First-principles data

According to HISS, hexagonal ScNi6Zn (space group P-6m2, No. 187) has a total magnetic moment per atom of 0.50 μ_B/atom.

According to DFT-r2SCAN, rhombohedral AuVO2 (space group R-3m, No. 166) (pressurized to 15 GPa) has a N(E) within ~0.2 eV of E_F of 0.624 states/eV per atom and an average v_F of 3.210 10⁵ m/s.

According to PBEsol+U, monoclinic zinc pyrophosphate (space group P21/c, No. 14) has a hole conductivity effective mass (directional harmonic mean) of 1.549 m0.

According to AM05, rhombohedral Cd2STe (space group R3m, No. 160) (remark: doubtful: the gap is so narrow that the bands may be crossed or inverted) has a theoretical band gap E_g of 0.11 eV.

At the DFT-r2SCAN level, orthorhombic SnSi5C2 (space group Pmm2, No. 25) shows a reflectivity at 589 nm of 57.09 %, a RI at 589 nm of 3.636, an extinction coefficient k at 589 nm of 3.522, a RI at 193 nm of 1.043 and an extinction coefficient k at 193 nm of 2.612.

According to MACE-MPA-0 (machine-learned potential), tetragonal URh2Ge2 (space group I4/mmm, No. 139) (+1.6% [100] uniaxial strain) has an atomic volume of 17.8 Å³/atom.

According to r2SCAN+SOC, BaRh3Sn2 (space group P6/mmm) (-1% biaxial strain in the (11-20) plane) (remark: doubtful) has a strain energy of 3.134 meV/atom.

At the PET-OMAD-S (machine-learned potential) level, orthorhombic GaAl5SbAs5 (space group Pmm2, No. 25) shows a bulk elastic modulus of 63 GPa.

At the DFT-PBEsol level, orthorhombic Sr2Si3 (space group Cmcm, No. 63) shows a N(E) within ~0.2 eV of E_F of 0.505 states/eV per atom.

According to DFT-HSE06, monoclinic LiMg3Hf4Co6 (space group Pm, No. 6) has a theoretical band gap E_g of 0.00 eV.

According to DFT-r2SCAN, trigonal Ta3Cr7FeAl (space group P3m1, No. 156) has a formation enthalpy of 0.08 eV/atom.

According to HSE12s, tetragonal Au2AlAsSe4 (space group I-4, No. 82) has a theoretical band gap E_g of 1.32 eV.

According to DFT-r2SCAN, tetragonal strontium hafnate (space group I4/mcm, No. 140) (pressurized to 3 GPa) has a unit-cell parameter a of 5.695 angstrom, a lattice constant c of 8.234 angstrom, a ρ_calc of 7.812 g cm⁻³, an average nearest-neighbor distance of 2.166 angstrom and an average nearest-neighbor distance at the 6-coordinate Hf site of 2.059 angstrom. In experiments on SrHfO3 (perovskite) at ambient pressure, the density is 7.74 g/cm³ (from unit-cell volume).

At the DFT-PBEsol level, triclinic AlGaSSe2 (space group P1, No. 1) (remark: doubtful) shows an electron effective mass of 0.43 m0.

At the SevenNet-l3i5 (machine-learned potential) level, orthorhombic Sc6Ru3Pd2 (space group Immm, No. 71) shows a min. optical phonon freq. at Γ (imag. as negative) of 66.02 cm^-1.

At the DFT (LDA) level, triclinic C14H8Fe2N6O4S4 (space group P-1, No. 2) (pressurized to 2 GPa) shows a theoretical band gap E_g of 0.81 eV.